With HSE06, we obtain for the (110) face of CN3Zr4 (space group P4/mmm) (6.9 Å thick film) a work function φ of 2.31 eV.